Calculated properties

Formula; Case; Theory; Remark; g(EF) for cation layer 1 [per eV per cation]; g(EF) for cation layer 2 [per eV per cation]; g(EF) for cation layer 3 [per eV per cation]; g(EF) for cation layer 4 [per eV per cation]; g(EF) for cation layer 5 [per eV per cation]; g(EF) for cation layer 6 [per eV per cation]
short-circuited W(110)/wurtzite Al0.75Y0.25N(0001)/W(110) capacitor; 8 cation planes thick, ordered alloy with zigzag chains of the rarer cation, bcc W strained to fit the film, single domain, planes counted from the interface that the polarization points away from; r²SCAN+rVV10; "not checked against measurements; the electrode is strained by up to 5.4%; an interface reacted"; 0.044; 0.0028; 0.00048; 7.3e-05; 0.00013; 0.0014
short-circuited Mo(110)/wurtzite Al0.67Sc0.33N(0001)/Mo(110) capacitor; 8 cation planes thick, ordered alloy with zigzag chains of the rarer cation, bcc Mo strained to fit the film, abrupt single-domain model, with Nb in place of the metal of the electrode's first plane at its top interface, polarized away from the top interface, planes counted from the interface that the polarization points away from; r²SCAN+rVV10; not checked against measurements; 0.051; 0.0062; 0.00087; 0.00013; 0.00029; 0.0014
a shorted capacitor of polar (Pca21) Hf0.5Zr0.5O2 (001) between Nb(110) electrodes; 8 cation planes thick, ordered alloy, bcc Nb strained to fit the film, abrupt single-domain model, polarization counted from cubic fluorite, polarized from bottom to top, with one O moved from the film's outermost layer into the electrode at the bottom interface, one per 79 Å², neutral cell, planes counted from the interface that the polarization points away from; r²SCAN+rVV10; not checked against measurements; 0.14; 0.0087; 0.00080; 0.00010; 0.00017; 0.0020
shorted metal-ferroelectric-metal structure of Pca2_1 Hf0.5Zr0.5O2(001) with Ti-terminated TiN(111) as top and bottom electrodes; 8 cation planes thick, ordered alloy, rock-salt TiN strained to fit the film, abrupt single-domain model, polarization counted from cubic fluorite, polarized from bottom to top, with one added H atom between cation planes 1 and 2 from the bottom, one per 79 Å², neutral cell, planes counted from the interface that the polarization points away from; r²SCAN+rVV10; "not checked against measurements; the defect may be spread over several sites; the film became distorted at an interface"; 0.23; 0.0094; 0.0011; 0.00028; 0.0012; 0.016
shorted capacitor of wurtzite Al0.67Sc0.33N (0001) on Pt(111) and under Zr-ended ZrN(111); 8 cation planes thick, ordered alloy with zigzag chains of the rarer cation, fcc Pt and rock-salt ZrN strained to fit the film, abrupt single-domain model, polarized toward the top interface, planes counted from the interface that the polarization points away from; r²SCAN+rVV10; not checked against measurements; 0.022; 0.0049; 0.00048; 0.00013; 6.5e-05; 0.00035
Co(0001)/w-Al0.67Sc0.33N(0001)/Co(0001) junction in short circuit; 8 cation planes thick, ordered alloy with zigzag chains of the rarer cation, hcp Co strained to fit the film, abrupt single-domain model, planes counted from the interface that the polarization points away from; r²SCAN+rVV10; "not checked against measurements; an electrode reconstructed"; 0.022; 0.0034; 0.00040; 9e-05; 0.00021; 0.00090
MFM capacitor at 0 V (ferroelectric: Pca21 Hf0.5Zr0.5O2 (001), both electrodes: Si-terminated CoSi2 (001)); 8 cation planes thick, ordered alloy, fluorite-type CoSi2 strained to fit the film, abrupt single-domain model, polarization counted from cubic fluorite, with 1 O added for each outermost cation at its top interface, polarized away from the top interface, planes counted from the interface that the polarization points away from; r²SCAN+rVV10; "not checked against measurements; the electrode is strained by up to 5.1%"; 0.015; 0.0010; 9.3e-05; 1.3e-05; 2.1e-05; 0.00026
orthorhombic (Pca2_1) HfO2(111) ferroelectric capacitor with Ru(0001) electrodes at zero bias; 6 cation planes thick, hcp Ru strained to fit the film, abrupt single-domain model, polarization counted from cubic fluorite, with 1/2 O removed and 1/2 N added for each outermost cation at its top interface, polarized toward the top interface, planes counted from the interface that the polarization points away from; r²SCAN+rVV10; not checked against measurements; 0.10; 0.0050; 0.00026; 0.00026; 0.0054; 0.097
a shorted capacitor of polar (Pca21) Hf0.5Zr0.5O2 (001) between O-ended RuO2(100) electrodes; 10 cation planes thick, ordered alloy, rutile RuO2 strained to fit the film, abrupt single-domain model, polarization counted from cubic fluorite, planes counted from the interface that the polarization points away from; r²SCAN+rVV10; not checked against measurements; 0.056; 0.0034; 0.00042; 2.9e-05; 2.5e-06; 1.1e-06
shorted capacitor of tetragonal (P4mm) BaTiO3 (001) on SrO-ended SrRuO3(001) and under TiN(001); 17 cation planes thick, ending in TiO2, cubic perovskite SrRuO3 and rock-salt TiN strained to fit the film, abrupt single-domain model, polarized away from the top interface, reached by spontaneous reversal from the opposite polarity, planes counted from the interface that the polarization points away from; r²SCAN+rVV10; "not checked against measurements; the top electrode is strained by up to 6.1%"; 0.19; 0.0023; 0.017; 0.00022; 0.0068; 8.4e-05